Calculated properties

When cyclo[CH(SiI₃)CHCHCHCH]* → cyclo[CH(SiI₂)CHCHCHCH]* + I* on the Si-terminated (110) surface of Mo₅Si₃ is calculated with rev-vdW-DF2 (remark: an earlier saddle may be higher), the TS I···Si distance (bond cleavage) is 3.25 Å, the absolute value of the transition-state imaginary frequency, frozen slab is 13 cm-1, the net atomic Bader charges summed over the adsorbate in the transition state is -1.51 e and the zero-point vibrational energy correction to the forward reaction barrier is -0.03 eV.